Pd2InSb [Pmn21] | DFT (r2SCAN) | theoretical band-gap energy: 0.00 eV